First-principles data

- Ag2SnSiTe4 in Fmm2, #42: r²SCAN+rVV10 energy of formation -0.08 eV/atom